Calculated properties

Formula	Symmetry	Functional	E$_{form}$ [eV/atom]
CaPdBN	P4/nmm	DFT (PBEsol)	-1.00